With r²SCAN+rVV10, we obtain for La2Ru2Be3 (P-3m1) a mass density of 6.26 g cm⁻³, an E$_{coh}$ of 4.76 eV per atom and a density of states at the Fermi energy of 0.524 per eV per atom.